Computed values

According to DFT-r2SCAN, LiMn2Pt5 (space group Cmmm) has an enthalpy of formation of -0.6 eV per atom.
According to DFT-r2SCAN, Zr₃Al₂Si (space group Cmcm) has an enthalpy of formation of -0.7 eV per atom.
According to HSE06+D3, Bi₄GeS₇ (space group P3̄m1) has an enthalpy of formation of -0.3 eV per atom.
At the DFT-r2SCAN level, VRu₃Ir₂ (space group Cmcm) shows an enthalpy of formation of -0.3 eV per atom.
At the DFT-r2SCAN level, Ag₄ScSn₃Te₈ (space group R3̄m) shows an enthalpy of formation of -0.4 eV per atom.
At the DFT-r2SCAN level, Sc₂Hf₃Ir₃Cu₂Sn₂Sb₃ (space group R3m) shows an enthalpy of formation of -0.9 eV per atom.
At the r²SCAN+rVV10 level, Ir₂Si₃Te₃ (space group R3̄) shows an enthalpy of formation of -0.4 eV per atom.
According to DFT-r2SCAN, Sr₁₀Ce₂Cu₃O₆N₆ (space group Immm) has an enthalpy of formation of -1.8 eV per atom.
At the DFT-r2SCAN level, Hf₃NiPt₂ (space group C2/c) shows an enthalpy of formation of -1.0 eV per atom.
At the DFT-PBEsol level, NaPd3P6 (space group C2/c) shows an enthalpy of formation of -0.5 eV per atom.
At the DFT-PBEsol level, LaY₃Hf₂Ta₂N₁₀ (space group Pm) shows an enthalpy of formation of -1.6 eV per atom.
According to DFT-r2SCAN, HoIr2Si2 (space group P4/nmm) has an enthalpy of formation of -1.2 eV per atom.
According to DFT-r2SCAN, GeSiTeSe₃ (space group P1) has an enthalpy of formation of -0.3 eV per atom.
According to DFT-r2SCAN, ScHf₂IrGeSi (space group Cmcm) has an enthalpy of formation of -0.9 eV per atom.
According to r²SCAN+rVV10, CsAgZnGeP₄ (space group I4̄) has an enthalpy of formation of -0.2 eV per atom.
According to DFT-HSE06, Pb₂HfO₆ (space group Pbcn) has an enthalpy of formation of -1.7 eV per atom.